First-principles data

crystal	symmetry	case	theory	calculated smallest direct gap [eV]
GeSiO4	P63	-3% biaxial strain in the (0001) plane, other dimensions held	DFT-PBE	4.400
trigonal Pb2STe	#156	-	PBE0	1.107